Simulation summary

When akimotoite (MgSiO3) ((0001)-plane biaxial strain: -3%) is calculated with PBE, the strain energy per atom is 28.84 meV/atom and the mean in-plane normal stress in the tension-positive convention is -17.33 GPa.

When Cd3 S2 Se2 Zn1 (space group #6) (-0.75% [010] uniaxial strain) is calculated with Stillinger-Weber (force field), the strain energy per atom is 0.414 meV/atom and the σ (uniaxial, tension positive) is -0.709 GPa.

We ran PET-MAD-S 1.6 (machine-learned potential) on paraelectric LiNbO3 (+1% biaxial strain in (0001), no Poisson relaxation) and found that its strain energy per atom is 2.213 meV/atom and its mean in-plane normal stress in the tension-positive convention is 3.237 GPa.

We ran PET-OMAD-S (machine-learned potential) on O6 Pb2 Sn1 Ti1 (space group #160) ((0001)-plane biaxial strain: +1%) and found that its strain energy per atom is 2.356 meV/atom and its mean in-plane normal stress in the tension-positive convention is 2.840 GPa.

When rhombohedral Bi2Se3 (space group #166) ((0001)-plane biaxial strain: -0.8%) is calculated with PBEsol+D3(BJ), the strain energy per atom is 0.983 meV/atom and the mean in-plane normal stress in the tension-positive convention is -0.717 GPa.

We ran PBEsol on PdCoOS (space group R3m) (+2.4% uniaxial strain along [0001]) and found that its strain energy per atom is 8.592 meV/atom and its σ (uniaxial, tension positive) is 9.012 GPa.

We ran r2SCAN on an ultrathin sheet of Mo1 Te2 (-0.8% in-plane uniaxial strain perpendicular to the shortest lattice vector) and found that its strain energy per atom is 0.708 meV/atom and its uniaxial membrane stress (negative in compression) is -0.670 N/m.

When Nb1 O8 Ti1 V2 (space group #65) ((001)-plane biaxial strain: -0.5%) is calculated with PET-OMat-S (machine-learned potential), the strain energy per atom is 0.517 meV/atom and the mean in-plane normal stress in the tension-positive convention is -1.432 GPa.

We ran r2SCAN on Al3 Ga1 N4 (space group #115) ((110)-plane biaxial strain: -2.4%) and found that its strain energy per atom is 12.41 meV/atom and its mean in-plane normal stress in the tension-positive convention is -7.854 GPa.

When Ba2 O6 Sn1 Ti1 (space group #99) (+1% biaxial strain in (001), no Poisson relaxation) is calculated with rigid-ion Morse (force field) (remark: doubtful), the strain energy per atom is 2.942 meV/atom and the mean in-plane normal stress in the tension-positive convention is 3.421 GPa.

We ran GFN1-xTB (tight binding) on W2MoS6 (space group P3m1) (+3% biaxial strain in the (0001) plane, other dimensions held) (remark: doubtful: it relaxed to a cell whose proportions differ from the given one's by over 8%) and found that its strain energy per atom is 20.89 meV/atom and its mean in-plane normal stress in the tension-positive convention is 6.190 GPa.

We ran MACE-MPA-0 (machine-learned potential) on Hf1 O8 Ti1 Zr2 (space group #2) ((001)-plane biaxial strain: -1.5%) and found that its strain energy per atom is 5.630 meV/atom and its mean in-plane normal stress in the tension-positive convention is -4.892 GPa.

We ran PET-OMat-S (machine-learned potential) on MnCoNi6 (space group Pmm2) (+3% uniaxial strain along [001]) and found that its strain energy per atom is 6.865 meV/atom and its σ (uniaxial, tension positive) is 6.548 GPa.

We ran r2SCAN on Al2 Ga1 In3 N6 (space group #156) ((10-10)-plane biaxial strain: +1.5%) and found that its strain energy per atom is 5.407 meV/atom and its mean in-plane normal stress in the tension-positive convention is 4.569 GPa.

When La1 O4 Ta1 (space group #119) (+0.5% [110] uniaxial strain) is calculated with PBEsol, the strain energy per atom is 0.113 meV/atom and the σ (uniaxial, tension positive) is 0.489 GPa.

When rhombohedral BaTiO3 ((10-10)-plane biaxial strain: +0.8%) is calculated with WC, the strain energy per atom is 1.257 meV/atom and the mean in-plane normal stress in the tension-positive convention is 1.950 GPa.

When Ag3 Al2 Cu3 (space group #166) ((0001)-plane biaxial strain: -3.6%) is calculated with PBEsol, the strain energy per atom is 31.38 meV/atom and the mean in-plane normal stress in the tension-positive convention is -10.24 GPa.

When pre-perovskite PbTiO3 (space group #87) ((001)-plane biaxial strain: +2.25%) is calculated with PBE, the strain energy per atom is 3.571 meV/atom and the mean in-plane normal stress in the tension-positive convention is 1.583 GPa.

We ran PET-MAD-S 1.6 (machine-learned potential) on α-Sn (space group Fd-3m) (-1.5% uniaxial strain along [111]) and found that its strain energy per atom is 1.585 meV/atom and its σ (uniaxial, tension positive) is -0.949 GPa.

When Cs2 Nb1 O6 Ta1 (space group #25) ((001)-plane biaxial strain: -3.6%) is calculated with PET-MAD-S 1.6+D3(BJ) (machine-learned potential), the strain energy per atom is 30.25 meV/atom and the mean in-plane normal stress in the tension-positive convention is -7.747 GPa.

When K4NaCl5 (space group R-3m) (+2.4% biaxial strain in the (0001) plane) is calculated with MACE-MPA-0 (machine-learned potential), the strain energy per atom is 2.986 meV/atom and the mean in-plane normal stress in the tension-positive convention is 0.643 GPa.

When In2GeSiO7 (space group Cm) (+1.5% biaxial strain in the (100) plane) is calculated with r2SCAN, the strain energy per atom is 3.674 meV/atom and the mean in-plane normal stress in the tension-positive convention is 3.116 GPa.

We ran PBEsol on Hf2 Nb1 O8 Zr1 (space group #115) ((001)-plane biaxial strain: +2.4%) and found that its strain energy per atom is 22.01 meV/atom and its mean in-plane normal stress in the tension-positive convention is 13.55 GPa.

When Mo1 S4 W1 (space group #187) ((0001)-plane biaxial strain: +2%) is calculated with GFN1-xTB (tight binding) (remark: doubtful: it relaxed to a cell whose proportions differ from the given one's by over 8%), the strain energy per atom is 8.872 meV/atom and the mean in-plane normal stress in the tension-positive convention is 3.979 GPa.